When BeSr2Si2O7 in C2/c, monoclinic is calculated with r2SCAN meta-GGA, the net magnetization is 0.00 μB per atom.

We ran r2SCAN meta-GGA on HfBe2F8 in P-4n2, tetragonal and found that its net magnetization is 0.00 μB per atom.

When Zr12O13 in C2, monoclinic is calculated with r2SCAN meta-GGA, the net magnetization is 0.00 μB per atom.

When Bi13Sc26La in Amm2, orthorhombic is calculated with r²SCAN+rVV10 (remark: the magnetic order is undecided), the net magnetization is 0.16 μB per atom.